DFT results

formula, symmetry, system, method, remark, result
SrYZn2Ga2, P-3m1, "(11-20) surface plane, 6.7 Å thick layer", HISS, -, calculated band gap 0.00 eV
aluminium antimonide (AlSb), -, "niobium atom occupying an aluminum lattice site (NbAl), substitution level 1/16", r2SCAN+rVV10, -, substitution energy 2.21 eV
SrCa2Te3, Immm, "(001) surface plane, 20.4 Å thick layer", r2SCAN+D3(BJ), -, surface energy 0.85 J/m2
L12 Fe3Ge, -, "(311) surface plane, 6.5 Å thick layer", hybrid DFT (HSE06), -, calculated band gap 0.00 eV
YRuPO, P4/nmm, "neutral antisite ruthenium on the yttrium sublattice (RuY), 32-atom simulation cell", HSEsol, "doubtful: the run may have ended in a false, metastable or unconverged electronic or spin state", density of states within about 0.4 eV of the Fermi level 0.210 states/eV per atom
Hf2Zr2S5Se3, Pm, "neutral antisite sulfur on the selenium sublattice (SSe) (site 3 of 3), 24-atom supercell, referenced to the pure elements", DFT (LDA), doubtful: it includes the strain energy of another functional's geometry, formation energy -0.61 eV
Ga8P3As5, P2, "neutral antisite gallium on the arsenic sublattice (GaAs) (site 2 of 3), 32-atom simulation cell", DFT-PBEsol, "doubtful: the moment doesn't fit the electron count, so bands are partly filled on this k-mesh", net spin moment of the cell 0.885 μB; largest spin moment on one atom 0.101 μB
Zr5TiZn6, Cmmm, "neutral vacant zinc site (VZn) (next to 1 Ti, 6 Zn and 7 Zr), 36-atom supercell, referenced to the pure elements", BEEF-vdW, doubtful: it includes the strain energy of another functional's geometry, formation energy 1.66 eV
InAl5N6, P3m1, -, r2SCAN+D3(BJ), -, calculated widest gap near the Fermi level 1.867 eV; calculated gap between filled and empty levels 1.867 eV
Hf5MoN6, P-62m, -, PBEsol+DMFT, -, calculated band gap 0.00 eV
Ta2VO6, P42/mnm, "(100) surface, 7.1 Å film", DFT (r2SCAN), not the ground state, largest spin moment on one atom 2.200 μB
Cu6SnO8, Fm-3m, "neutral oxygen interstitial (O_i), 30-atom supercell, referenced to the pure elements", PBEsol+D3(BJ), doubtful: it includes the strain energy of another functional's geometry, formation energy 0.50 eV